Calculated properties

Pd5S2 (palladium sulfide) (space group C2/c), (110) surface, outermost layer S, subsurface Pd by r2SCAN meta-GGA → tensile surface stress averaged over directions 1.8 N/m